Simulation summary

We ran r²SCAN on La2Pt4AgP3 (space group P-4m2) and found that its volume is 18.7 Å³/atom.
When Li2YbVF8 (space group I-4) is calculated with r²SCAN+U, the formation energy is -3.48 eV/atom.
When Tl2InPu3O12 (space group C2) is calculated with r²SCAN, the energy above hull is 139 meV/atom, the cohesive energy is 4.93 eV/atom, the density is 7.24 g/cm³ and the formation energy with spin-orbit coupling is -2.193 eV/atom.
We ran r²SCAN+U on BaFeOsO6 (space group P312) and found that its energy above hull is 38 meV/atom, its density is 5.95 g/cm³ and its formation energy with spin-orbit coupling is -1.821 eV/atom.
When YCu4Zn8 (space group I4/mmm) is calculated with r²SCAN, the bulk modulus is 111 GPa.
When CuNiCo4S8 (space group F-43m) is calculated with r²SCAN, the largest spin moment within a sphere is 0.75 μB.
We ran r²SCAN on K2LiCrH6 (space group P-3m1) and found that its energy above hull is 0.0 meV/atom, its cohesive energy is 2.41 eV/atom and its density is 1.70 g/cm³.
We ran HSE06 on AuAl5S8 (space group F-43m) and found that its theoretical band gap is 2.07 eV.